{"compound": "α-cristobalite SiO2(101), single-silanol coverage 4.9 OH/nm²", "system": "one impact of a neutral 50 eV Ar atom, incident at 0° to the surface normal, trajectory 0.60 Å from H (height 0.1 Å above the top) and 1.31 Å from O (depth 0.3 Å below the top), 0 K slab", "method": "r²SCAN molecular dynamics", "remark": "not checked against measurements; a longer run might end differently; the slab is thin for this impact; one trajectory, not a mean", "relaxed depth of the retained Ar below the topmost host atom (negative if above) [Å]": 3.4, "distance from the Ar that stays to the nearest O atom (after relaxing) [Å]": 2.60, "number of unrestored bonds in the slab between the remaining atoms, after relaxing": 1, "number of new bonds in the slab between the atoms that remain, after relaxing": 1}